Calculated properties

According to r²SCANh, Na2BiCu4O8 in Ibam, #72 has a calculated electronic band gap of 0.00 eV.